ordered Hf0.5Zr0.5O2 (space group Pc), (N_{O}–Sr_{Hf}) defect complex, polar orthorhombic phase, Hf and Zr in alternate (001) planes, charge +2, spin 1/2, on the O site with 2 Hf and 1 Zr at a mean 2.11 Å, about C1 symmetry, nucleus: Zr with 7 O at 2.05 to 2.44 Å, 3.3 Å from the atom with the most spin by PBEsol on HSE06 geometries (remark: the isotropic part lacks core polarization) => ⁹¹Zr anisotropic hyperfine coupling constant b (A∥ = a + 2b) -2.33 MHz
monoclinic ZrO2, (C_{O}–Si_{Zr}) defect complex, charge -1, spin 1/2, on the O site with 4 Zr at a mean 2.21 Å, about C1 symmetry, nucleus: Zr with 6 O at 2.07 to 2.31 Å and 1 C at 2.57 Å, 2.57 Å from the atom with the most spin by PBEsol on HSE06 geometries (remark: this charge is never the stable one; the isotropic part lacks core polarization) => ⁹¹Zr anisotropic hyperfine coupling constant b (A∥ = a + 2b) -2.20 MHz